First-principles data

r2SCAN+rVV10 gives Ru_6 on β-Si₃N₄(101̄0) (4.5 NH₂ nm⁻² and 4.5 NH nm⁻²) (lowest form found, unreacted with the surface) (remark: this method missed its lab check; rests on an intact structure that is metastable against reacting with the surface) an energy to split into adsorbed clusters of 3 and 3 atoms of 5.16 eV.

rev-vdW-DF2 gives a 6-atom Ta cluster on monolayer 1T-HfS2 (lowest form found, unreacted with the surface) (remark: the same calculation in r2SCAN+rVV10 missed its lab check; a much lower form may have been missed; rests on an intact structure that is metastable against reacting with the surface) an energy to split into adsorbed clusters of 3 and 3 atoms of 4.26 eV.

RPBE gives Mo_6 cluster on the clean NiAl(110) surface (lowest form found, unreacted with the surface) (remark: the same calculation in r2SCAN+rVV10 missed its lab check; a larger cell may hold a lower, longer shape; rests on an intact structure that is metastable against reacting with the surface) an energy to split into adsorbed clusters of 3 and 3 atoms of 1.82 eV.

GGA-PBEsol predicts that Ru_6 cluster on the clean TiC(100) surface (lowest form found, unreacted with the surface) (remark: the same calculation in r2SCAN+rVV10 missed its lab check; rests on an intact structure that is metastable against reacting with the surface) has an energy to split into adsorbed clusters of 3 and 3 atoms of 4.28 eV.